r2SCAN with HSE06's shift gives Ge0.48S0.47Se0.05 glass (remark: a learned potential made the glass; this method failed a lab check: Tauc gap, between like materials) a calculated E_g (Tauc) of 1.05 eV. r2SCAN with HSE06's shift gives amorphous Ge21Sn15Te53S11 (remark: a learned potential made the glass; this method failed a lab check: Tauc gap, between like materials) a calculated E_g (Tauc) of 0.418 eV. r2SCAN with HSE06's shift gives amorphous W16Nb12Te72 oxide (remark: a learned potential made the glass) a calculated E_g (Tauc) of 3.53 eV and an optical constant n at 633 nm of 2.197. r2SCAN with HSE06's shift predicts that amorphous Al37Si34Hf29 oxynitride with 46% N (remark: a learned potential made the glass) has a calculated E_g (Tauc) of 4.16 eV and an optical constant n at 633 nm of 2.040.